DFT results

We ran PBEsol on ordered Al0.5In0.5P (#115) (remark: doubtful: it includes the strain energy of another functional's geometry) and found that its ΔH_mix relative to InP (F-43m) and AlP (F-43m) is 10.66 meV atom⁻¹.